Within rev-vdW-DF2, I atom transfer from adsorbed AlFI2 to the Al-terminated NiAl(100) surface, leaving AlFI* (remark: this method puts whole depositions too far uphill) is found to have a reaction energy E_rxn, non-interacting separate adsorbates of -0.16 eV.
the reaction cyclo[C(CH2)CCHCHCH]* → cyclo[CCCHCHCH]* + CH2* on Si-terminated ZrSi2(021) (axes c < a < b) was studied in r2SCAN+rVV10//rev-vdW-DF2 (remark: not checked against measurements), where its reaction energy E_rxn, non-interacting separate adsorbates equals 0.19 eV.
Within RPBE//rev-vdW-DF2, the reaction Me-amd* → CH3CNCH3* + CH3N* on Al/Cu-terminated η2-CuAl(001) (axes b < c < a) (Me-amd: N,N'-dimethylacetamidinate) (remark: not checked against measurements) is found to have a reaction energy E_rxn, non-interacting separate adsorbates of 0.44 eV.
Within HSE06-D3(BJ)//r2SCAN+rVV10, the etch step (*Si)(*SiH)2Si• + SF4(g) → (*Si)(*SiH)2SiF + SF3(g) (the dangling bond taking F from SF4) on Si(110), with one H on each top Si atom (1.25 nm² cell) (remark: not checked against measurements; its electronic state is in doubt) is found to have a final-state energy relative to the separated reactants (products still adsorbed) of -1.83 eV.
Within PBE0-D3(BJ) on r2SCAN+rVV10 geometries, the reaction Si-C + HCl → Si-Cl + H-C of one molecule with one Si-C bond in amorphous SiOC (9 at.% C, no H, modeled as Si42C10O64) (one low-product-energy Si–C bond of 1.88 Å, attacked Si with 3 O and 1 C neighbours, leaving C with 4 Si neighbours, bond angles of 108°, 110° and 128° to it at the leaving C) (remark: the same calculation in r2SCAN+rVV10 missed its lab check on reaction energies; the glass is a bond-switching model) is found to have an energy of the product minus that of the free molecule plus the empty glass of -1.75 eV.
the reaction Ti(CH3)2(Cp)* → Ti(CH3)2* + (Cp)* on Si/Ti-terminated Ti5Si3(0001) was studied in r2SCAN+rVV10//rev-vdW-DF2 (remark: this method puts whole depositions too far uphill; run without spin, with rev-vdW-DF2's change with spin added; the program warned about an electronic state), where its reaction energy E_rxn, non-interacting separate adsorbates equals 0.00 eV.
Within r2SCAN+rVV10//rev-vdW-DF2, the reaction SiClN(C(CH3)(NCH(CH3)2))(CH(CH3)2)* → SiN(C(CH3)(NCH(CH3)2))(CH(CH3)2)* + Cl* on Co/Si-terminated CoSi2(110) (remark: not checked against measurements) is found to have a reaction energy E_rxn, non-interacting separate adsorbates of -0.60 eV.
Within rev-vdW-DF2, HCOOH* → HCOO* + H* on acac-precovered Ir(111) (1.9 acac/nm²) (1.61 nm² cell, acac: acetylacetonate) (remark: not checked against measurements) is found to have a reaction energy E_rxn, non-interacting separate adsorbates of -0.68 eV.
Within ωB97M-V//r2SCAN+rVV10, the reaction O-H* + O-Ga(OH)2* → (O)2Ga(OH)* + H2O (condensation; following O-H* + GaMe3 → O-GaMe2* + CH4 and then O-GaMe2* + H2O → O-GaMe(OH)* + CH4 and then O-GaMe(OH)* + H2O → O-Ga(OH)2* + CH4; the grafted Ga is bonded to one O and one OH of the surface) on hydroxylated β-Ga2O3(010), with 5.8 terminal OH and 5.8 bridging OH per nm² (1.37 nm² cell) (remark: not checked against measurements; may be largely strain) is found to have a reaction energy ΔE_r to the isolated products of 1.75 eV, a reaction energy to the adsorbed products, before desorption of 0.51 eV and a desorption energy of the gaseous product of 1.24 eV.
Within r2SCAN+rVV10//rev-vdW-DF2, the reaction Al(N(CH3)2)2(Cp)* → Al(N(CH3)2)(Cp)* + N(CH3)2* on Al-terminated D023-ZrAl3(110) (remark: this method puts whole depositions too far uphill) is found to have a reaction energy E_rxn, non-interacting separate adsorbates of -0.61 eV.
the reaction Al(C2H5)F* → Al(C2H5)* + F* on Al-terminated Ni2Al3(10-11) was studied in optB88-vdW//rev-vdW-DF2 (remark: this method puts whole depositions too far uphill), where its reaction energy E_rxn, non-interacting separate adsorbates equals -0.29 eV.
The ligand transfer Cl* + HBr → Br* + HCl, which hands Br to a top Hf atom (originally bonded to 4 O and 3 Cl) on chlorinated monoclinic HfO2(-111), with 9.2 Cl per nm² (1.31 nm² cell) was studied in r2SCAN+rVV10 (remark: not checked against measurements; a far lower form of the product probably exists; includes the strain of a crowded layer), where its ΔE_rxn (separated reactants → separated products) equals 0.05 eV, its E(adsorbed products) − E(separated reactants) equals -0.19 eV and its product desorption energy equals 0.24 eV.